r²SCAN+D3(BJ)-ATM run on Na3YP2O8 (C2/m) finished: average electronic part of the relative permittivity = 2.592, n∞ (orientational average) = 1.610
PET-OMat-S (machine-learned potential) run on Ba2LaRuO6 (P-1) (remark: not the ground state; without LO-TO splitting) finished: top zone-centre optical mode = 704 cm-1
PET-MAD-S 1.6 (machine-learned potential) run on Cu6SnMoSe4S4 (Imm2) finished: volume = 21.0 Å³ per atom
PET-OMAD-S (machine-learned potential) run on MgB2C2 (I4/mcm) finished: volume = 9.0 Å³ per atom
TM run on AsCrF6 (R-3) finished: magnetic moment = 0.38 μB/atom
LAK run on ordered Ga0.5Al0.5BN2 (Pm) (remark: doubtful) finished: average electron effective mass = 0.46 m_0
HSE06 hybrid DFT run on L12 ZnPt3 (Pm-3m), on the lattice of CoPt3 finished: calculated band gap Eg = 0.00 eV
PBEsol+SOC run on MoSTe (C2/m) finished: density of states N(E) averaged over approximately EF ± 0.2 eV = 0.355 states/eV per atom
r²SCAN+D4 run on Mg2SiTe4 (I-42m) finished: average electronic part of the relative permittivity = 5.818, n∞ (orientational average) = 2.412
QSGW run on SrMg2TeO6 (R-3), pressure: 7.5 GPa finished: calculated minimum direct band gap = 7.878 eV
PET-OMat-S (machine-learned potential) run on SrCa3O4 (Pm-3m), +3% biaxial strain in the (001) plane finished: elastic strain energy = 15.84 meV atom⁻¹, average in-plane stress (tensile positive) = 5.203 GPa
r²SCAN+rVV10 run on Zn8Al (I4/mmm) finished: calculated band gap Eg = 0.00 eV
HISS run on Sn2PtS3Se3 (P3m1) finished: calculated minimum direct band gap = 2.113 eV
LDA (VWN) run on TiMo2CN2 (I4mm) finished: density of states N(E) averaged over approximately EF ± 0.2 eV = 0.389 states/eV per atom
MACE-MPA-0 (machine-learned potential) run on BAl4Sb5 (I-4) finished: volume = 27.4 Å³ per atom
vdW-DF3-opt2 run on In2AlAs3 (Imm2), on the lattice of In2AlP3 finished: calculated band gap Eg = 0.73 eV